Calculated properties

We ran HSE06 on AlGaIn₈P₆Sb₄ [No. 5] and found that its E_form is -0.27 eV atom⁻¹.

When HgPbSn4TeSSe4 [Cmmm] is calculated with r2SCAN-L (remark: doubtful: it includes the strain energy of another functional's geometry), the E_form is -0.36 eV atom⁻¹.

When As₄SSc₅ [No. 71] is calculated with rMS-RPBEl (remark: doubtful: it includes the strain energy of another functional's geometry), the E_form is -1.52 eV atom⁻¹.

We ran optB88-vdW on CsK₂S₂Tl [No. 31] and found that its E_form is -1.20 eV atom⁻¹.

When B₄CoCr₆Fe [No. 38] is calculated with MACE-MPA-0 (machine-learned potential), the E_form is -0.31 eV atom⁻¹.

When PbSbO2Cl [Cmcm] is calculated with MS0, the E_form is -1.34 eV atom⁻¹.

When In4AlP3Sb2 [Imm2] is calculated with MACE-MPA-0 (machine-learned potential), the E_form is -0.20 eV atom⁻¹.

We ran r²SCAN on ordered LaIn₀.₅Ga₀.₅ [No. 123] and found that its E_form is -0.63 eV atom⁻¹.

We ran PBEsol on Cd₃Mg₂SSeTe₄Zn [No. 8] and found that its E_form is -0.62 eV atom⁻¹.

When LaAgOSe [P4/nmm] is calculated with vdW-DF2, the E_form is -2.19 eV atom⁻¹.

When La₄Ni₂PdPt [No. 25] is calculated with r²SCAN, the E_form is -0.65 eV atom⁻¹.

We ran r²SCAN on RbIF [I4/mmm] and found that its E_form is -1.99 eV atom⁻¹.

We ran MACE-MPA-0 (machine-learned potential) on N₂WZn [No. 186] and found that its E_form is -0.25 eV atom⁻¹.

We ran r2SCAN+rVV10 on NbFe2Te3 [P21/m] (remark: doubtful: it includes the strain energy of another functional's geometry) and found that its E_form is -0.28 eV atom⁻¹.

We ran PBEsol on Ba3Hf3As2P4 [P-1] and found that its E_form is -1.13 eV atom⁻¹.

We ran HSE06 on NiSn [P6/mmm] (remark: doubtful: it includes the strain energy of another functional's geometry) and found that its E_form is -0.26 eV atom⁻¹. As measured, NiSn (phase not stated) has a formation enthalpy of -62.7 kJ/mol (298 K).